According to r²SCAN+U+rVV10, RbScTiBr6 (space group C2/c) has a hole mass (along b) of 11 m_e and a hole mass (at 3° from a) of 36 m_e.